tetragonal Bi4Ta3 [I4/mmm] | MS2 | DOS within ~0.2 eV of E_F: 0.895 states/eV per atom
tetragonal Fe2NbV3 [P4/mmm] | DFT (LDA) | calculated E_g: 0.00 eV
monoclinic Ni5Pt3Ge3Si5 [Cm] | HISS | calculated E_g: 0.00 eV
CdBr3 [C2] | hybrid DFT (HSE06) (remark: doubtful: it includes the strain energy of another functional's geometry) | ΔE_f: -0.77 eV per atom